Within PET-OMat-S (machine-learned potential), GaAlBSb3 (space group Cm, #8) is found to have an ω_max(Γ) of the simulation cell of 520.6 1/cm.
Within PET-MAD-S 1.6 (machine-learned potential), Ca3Sn2PbSe6 (space group C2/m) is found to have an ω_max(Γ) of the simulation cell of 178.5 1/cm and a mixing enthalpy with respect to P4/mmm CaPbSe2 and P4/mmm CaSnSe2 of 1.543 meV per atom.
Within SevenNet-l3i5 (machine-learned potential), CdZn2S2Se (space group Imm2, #44) is found to have an ω_max(Γ) of the simulation cell of 286.3 1/cm.
Bi2Te2Se (space group Cm, #8) was studied in rVV10, where its ω_max(Γ) of the simulation cell equals 144.3 1/cm and its mixing enthalpy with respect to R-3m Bi2Te3 and R-3m Bi2Se3 equals 10.85 meV per atom.
CsKScInCl6 (space group R3, #146) was studied in DFT (r2SCAN), where its ω_max(Γ) of the simulation cell equals 276.1 1/cm and its mixing enthalpy with respect to R-3 Cs2ScInCl6 and R-3 K2ScInCl6 equals 6.142 meV per atom.
Within r2SCAN+D3(BJ), Rb2PdF2IBr (space group Pm, #6) is found to have an ω_max(Γ) of the simulation cell of 413.2 1/cm.
MgMnPt2 (space group Pmmm, #47) (+2.25% strain along the [110] axis, no transverse cell relaxation) was studied in PET-OMat-S (machine-learned potential), where its ω_max(Γ) of the simulation cell equals 287.8 1/cm, its E_strain equals 5.389 meV per atom and its uniaxial normal stress (compression negative) equals 4.803 GPa.
AlInGa2O6 (space group Cm, #8) was studied in r2SCAN+D3(BJ), where its ω_max(Γ) of the simulation cell equals 759.2 1/cm and its mixing enthalpy with respect to Cmc21 InGaO3 and Cmc21 AlGaO3 equals 30.38 meV per atom.
Within MACE-MPA-0 (machine-learned potential), SrZn2InSi (space group C2, #5) is found to have an ω_max(Γ) of the simulation cell of 288.9 1/cm.
Within r2SCAN+D3(BJ), CuZnVO4 (space group Cmcm) is found to have an ω_max(Γ) of the simulation cell of 835.7 1/cm.
SrZn2Cl5F (space group Cm, #8) was studied in DFT-PBEsol, where its ω_max(Γ) of the simulation cell equals 382.2 1/cm.
ordered Si0.25Ge0.75C (space group P-43m, #215) was studied in DFT-PBEsol, where its ω_max(Γ) of the simulation cell equals 776.1 1/cm and its mixing enthalpy with respect to F-43m SiC and F-43m GeC equals 4.720 meV per atom.